KCdTl [Pnma]; r²SCAN; E_f -0.14 eV atom⁻¹
gamma-AgI; r²SCAN; E_f -0.31 eV atom⁻¹ [observed: formation enthalpy = -14.91 kcal/mol (zinc blende (γ))]
O1 S8 [Cmc2₁]; revPBE+D3; E_f -0.10 eV atom⁻¹
Bi1 I3 Se3 Y2 [Pmmn]; r2SCAN+D4; E_f -1.46 eV atom⁻¹
Cs1 S2 Sb1 [C2/c]; r2SCAN+rVV10; E_f -0.87 eV atom⁻¹
As3 Hg2 I1 [C2/c]; r2SCAN+D4; E_f -0.13 eV atom⁻¹
Li5AlO4 [I-42m]; r²SCAN; E_f -2.28 eV atom⁻¹
Hg1 Nb1 O3 [R3̄]; r2SCAN+U; E_f -2.15 eV atom⁻¹
B4 Lu1 Ta2 [Immm]; PBE; E_f -0.75 eV atom⁻¹
As2 F2 O6 Si1 [P3̄]; r2SCAN+rVV10; E_f -1.96 eV atom⁻¹
Br2 C1 Y2 [R3̄m]; r2SCAN+rVV10; E_f -1.56 eV atom⁻¹
zinc blende GaAs; r2SCAN+rVV10; E_f -0.44 eV atom⁻¹ [observed: formation enthalpy = -17 kcal/mol (298 K)]
La1 Pd2 Si2 [I4/mmm]; r²SCAN; E_f -0.96 eV atom⁻¹
Bi1 K1 O6 Tc2 [R3]; r2SCAN+rVV10; E_f -1.66 eV atom⁻¹
In2 S4 Zn1 [I4̄2d]; PBE; E_f -0.59 eV atom⁻¹
Ni1 Sc1 Sn1 [P6̄2m]; r²SCAN; E_f -0.65 eV atom⁻¹
TaCCl [Pmmn]; r2SCAN+rVV10; E_f -0.79 eV atom⁻¹
Cu4 La1 Si2 [Cmmm]; r²SCAN; E_f -0.40 eV atom⁻¹
As1 Gd1 S1 [Pnma]; r²SCAN; E_f -1.77 eV atom⁻¹
Cs5 Mn1 O4 [P1̄]; r²SCAN; E_f -1.45 eV atom⁻¹
Ba1 La2 O6 Zr1 [R3̄]; r²SCAN; E_f -3.48 eV atom⁻¹
TaMo3Be8 [P3m1]; r²SCAN; E_f -0.33 eV atom⁻¹
Ac1 In3 [P6₃/mmc]; r²SCAN; E_f -0.56 eV atom⁻¹
Br2 O1 Se1 [P2₁2₁2₁]; r2SCAN+D4; E_f -0.34 eV atom⁻¹ [observed: Br2 O1 Se1 (phase not stated): formation enthalpy = -140 kJ/mol (298.15 K)]
Al1 O6 Ta1 Ti1 [P2]; r²SCAN; E_f -3.20 eV atom⁻¹
B6 Co1 Mn6 [Cmmm]; r²SCAN; E_f -0.42 eV atom⁻¹
PdGeF6 [R-3]; PBE; E_f -1.90 eV atom⁻¹
O3 W1 [P4mm]; r2SCAN+rVV10; E_f -2.30 eV atom⁻¹ [observed: O3 W1 (monoclinic, P21/c): formation enthalpy = -842.7 kJ/mol (298 K)]
Au2 Bi1 Ga2 [P6₃/mmc]; r²SCAN; E_f -0.13 eV atom⁻¹
Ag1 Rh1 Sm2 [Fm3̄m]; PBE; E_f -0.49 eV atom⁻¹
CsSnCl3 [R3m]; r²SCAN; E_f -1.64 eV atom⁻¹
δ-ZrH2 [Fm-3m]; r²SCAN; E_f -0.62 eV atom⁻¹ [observed: ZrH2 (I4/mmm): formation enthalpy = -40.5 kcal/mol (298 K, decomposition pressures)]